Task: estimate the harmonic transition-state theory on rev-vdW-DF2 result for c-[C(C(CH$_{2}$)(CH$_{3}$))CHCHC(CH$_{2}$)CHCH]* → c-[C(C(CH)(CH$_{3}$))CHCHC(CH$_{2}$)CHCH]* + H* on Ru(0001) (remark: this method missed its lab check on barriers).
Answer: log₁₀ of the forward rate constant k$_{f}$ (s⁻¹) at 200 °C 8.7, log₁₀ of the forward rate constant k$_{f}$ (s⁻¹) at 300 °C 9.4, log₁₀ of the forward rate constant k$_{f}$ (s⁻¹) at 400 °C 10.0 and common logarithm of the rate constant of the back reaction in s⁻¹ per site, at 300 °C and unit coverages 6.5

Task: estimate the harmonic transition-state theory on rev-vdW-DF2 result for the surface reaction CHCHCH_ads → C$_{2}$H$_{2}$_ads + CH_ads on tetragonal MoSi$_{2}$(112), Si termination (remark: this method missed its lab check on barriers; the surface itself rearranges).
Answer: log₁₀ of the forward rate constant k$_{f}$ (s⁻¹) at 200 °C 1.6, log₁₀ of the forward rate constant k$_{f}$ (s⁻¹) at 300 °C 3.6, log₁₀ of the forward rate constant k$_{f}$ (s⁻¹) at 400 °C 5.0 and common logarithm of the rate constant of the back reaction in s⁻¹ per site, at 300 °C and unit coverages 1.8

Task: estimate the harmonic transition-state theory on optB88-vdW//rev-vdW-DF2 result for the reaction Rh(CH3C(O)CHC(CH2)O)(acac)* → Rh(acac)* + CH3C(O)CHC(CH2)O* on Rh(111) (acac: acetylacetonate) (remark: the same calculation in rev-vdW-DF2 missed its lab check on barriers; DFT didn't follow the whole path).
Answer: log₁₀ of the forward rate constant k$_{f}$ (s⁻¹) at 200 °C 0.6, log₁₀ of the forward rate constant k$_{f}$ (s⁻¹) at 300 °C 2.9, log₁₀ of the forward rate constant k$_{f}$ (s⁻¹) at 400 °C 4.6 and common logarithm of the rate constant of the back reaction in s⁻¹ per site, at 300 °C and unit coverages 8.3

Task: estimate the harmonic transition-state theory on optB88-vdW//rev-vdW-DF2 result for the bond-breaking step CH$_{3}$CH$_{2}$OH* → CH$_{3}$CHOH* + hydrogen adatom on molybdenum (110) with a preadsorbed CH$_{2}$CHCHCH$_{2}$ density of 1.8 nm⁻² (simulation cell of 1.12 nm² in the surface plane) (remark: the same calculation in rev-vdW-DF2 missed its lab check on clean surfaces' barriers).
Answer: log₁₀ of the forward rate constant k$_{f}$ (s⁻¹) at 200 °C 6.3, log₁₀ of the forward rate constant k$_{f}$ (s⁻¹) at 300 °C 7.4, log₁₀ of the forward rate constant k$_{f}$ (s⁻¹) at 400 °C 8.3 and common logarithm of the rate constant of the back reaction in s⁻¹ per site, at 300 °C and unit coverages 3.4

Task: estimate the harmonic transition-state theory on rev-vdW-DF2 result for the reaction cod* → cyclo[CCH2CH2CHCHCH2CH2CH]* + H* on Ir(211) (cod: 1,5-cyclooctadiene) (remark: this method missed its lab check on barriers).
Answer: log₁₀ of the forward rate constant k$_{f}$ (s⁻¹) at 200 °C 9.7, log₁₀ of the forward rate constant k$_{f}$ (s⁻¹) at 300 °C 10.2, log₁₀ of the forward rate constant k$_{f}$ (s⁻¹) at 400 °C 10.5, common logarithm of the rate constant of the back reaction in s⁻¹ per site, at 300 °C and unit coverages 5.1 and base-10 logarithm of the reactive sticking coefficient at 300 °C 0.0